First-principles data

B2GP-PLYP-D3(BJ)//ωB97X-D3(BJ) run on gaseous AlMe(PH3), name: methyl(phosphine)aluminium (remark: not checked against measurements) finished: vertical ionization energy = 7.02 eV, IP_ad = 6.53 eV
LAK on r2SCAN geometries run on low-density a-InGaZnO₄ model with ρ = 5.24 g·cm⁻³, O atom (bonded to 1 In and 2 Ga at 1.87 to 2.20 Å), quenched sample no. 5, free of defects (remark: such values missed their lab check; a learned potential made the glass) finished: electric quadrupole coupling constant C_Q of the O-17 nucleus = 6.26 MHz
RPBE on rescaled r2SCAN geometries run on ZrN (zirconium(III) nitride) [Fm-3m], isolated 0.66 nm thick (111) slab, 5 atomic planes thick, zirconium outermost on each side finished: N(EF) = 0.732 states/(eV atom)
CCSD(T)//ωB97X-D3(BJ) run on electron-impact ion-pair formation from gas-phase HfCl₄(NH₃) producing HfCl₄⁻ and NH₃⁺ (remark: not checked against measurements) finished: thermochemical threshold at 0 K = 9.97 eV
r2SCAN + Boltzmann transport with electron-phonon scattering run on Ni2Ga3 [P-3m1] (remark: this method missed its lab check) finished: a-axis phonon-limited resistivity at 295 K = 6.11 μΩ·cm, c-axis phonon-limited resistivity at 295 K = 8.92 μΩ·cm, phonon-limited resistivity 3/Tr(σ) at 295 K = 6.82 μΩ·cm, EMFP at 295 K (ρλ product / phonon-limited resistivity) = 19.6 nm
RPBE + transition-state theory with a kT/h prefactor run on a Si dangling bond (backed by two N and one O) near the interface of Si4O5N2 on Si(001), 4.1 Å into the amorphous Si4O5N2 from interface 1, total charge 0, reaction: Si-Cl + H2O → Si-OH + HCl (remark: one path at one site in one model; an end point may not be fully relaxed; not checked against measurements) finished: log10 of the backward rate constant in s⁻¹, including ZPE correction, at 125 °C = 1.6, log10 of the backward rate constant in s⁻¹, including ZPE correction, at 400 °C = 6.4
rev-vdW-DF2//r2SCAN+rVV10 run on bulk FeCl2 [C2/m], etch reaction FeCl2(s) + H2(g) → FeHCl(g) + HCl(g) (remark: only r2SCAN+rVV10 has a lab check's verdict) finished: overall reaction energy per removed atom = 3.62 eV
r2SCAN run on wurtzite AlN with B on 4.17% of the cation sites, (0001) film at -2% biaxial strain, one quasi-random Al46B2N48 cell, uniform polarization reversal through the layered hexagonal structure finished: Psp (half the switching charge along c) = 146.4 μC/cm²
B3LYP-D4/C-PCM with no outer waters run on aqueous [RuOF4(OH)]⁻, octahedral, singlet finished: oxygen–hydrogen bond length for the most positive hydrogen = 0.978 angstrom, vibrational zero-point energy = 67.2 kJ mol⁻¹, ruthenium coordination number (CN) = 6
r2SCAN run on 4H-carborundum [P6₃mc], point defect Cr_{C}, substitutional site 2a, coordination number 4 with Si ligands, mean bond length at the site 1.89 Å (remark: this charge state isn't settled) finished: distance between Cr and its nearest neighbor C in the +2 charge state = 2.02 angstrom, Cr displacement from the ideal lattice site, charge state +2 = 1.51 angstrom
PBEsol run on zirconium-doped wurtzite Al₀.₇₅Sc₀.₂₅N (6.25% of the cation sites) with 2.08% compensating cation vacancies, (0001) film, in-plane biaxial strain +1%, a single quasi-random Al₃₂Sc₁₂Zr₃N₄₈ configuration (remark: the same calculation in r2SCAN+rVV10 missed its lab check) finished: electromechanical coupling coefficient k_t² = 28.8 %
ωB97M-V/SMD//B3LYP-D4 run on the aqueous cleavage of the Si-Si bond of Si(SiH3)2(OH)-SiH3 (a cluster model of silicon) by H2F3⁻, 3 further explicit waters, etchant at 1 mol/L, associative path (remark: this method missed its lab check; in ωB97M-V/SMD it lies below a neighboring minimum, so is no barrier from that side) finished: ΔG‡(TS3) relative to separated reactants (Si–F formation + 5 H transfers, 25 °C) = 65.8 kJ mol⁻¹
PBE0-D3(BJ)//ωB97X-D3(BJ) run on reaction Pt(CO)₂(NH₃)(g) + e⁻ → Pt(CO)(NH₃)(g) + CO⁺(g) + 2e⁻ (remark: not checked against measurements) finished: thermochemical threshold at 0 K = 14.76 eV
r2SCAN + Boltzmann transport with a constant mean free path run on LaAuBi₂ [P4/nmm], DFT-r2SCAN optimised crystal structure (remark: this method missed its lab check; without dispersion, so weakly bound layers or chains may lie too far apart; may not be converged; the bands' parts of the mean Hall coefficient nearly cancel, so unequal scattering could change even its sign; so anisotropic that a polycrystal's value can lie far from the mean) finished: Hall carrier concentration nH at 295 K (from the magnitude of the mean RH) = 5.99 ×10²² cm⁻³, μH(295 K) per nm of mean free path = 0.476 cm2/V·s
RPBE//r2SCAN+rVV10 run on hydroxyl-terminated monoclinic ZrO₂(-111) with 4.5 bridging OH/nm², loaded with 3.0 HF/nm², removal of one surface atom as ZrF4(g), lateral cell area of 1.33 nm² (remark: not checked against measurements; a rebuilt layer, which a real surface needn't reach; an upper bound) finished: lowest removal energy found among the sites, with any ligands supplied by the surface = 4.06 eV
PBEsol run on Mg-Si co-doped wurtzite Al₀.₇₅Sc₀.₂₅N with 4.17% Mg and 4.17% Si on the cation sites, fully relaxed Al₃₂Sc₁₂Si₂Mg₂N₄₈ supercell, one special quasi-random structure finished: longitudinal wave velocity along the c axis at constant electric displacement = 8.96 km/s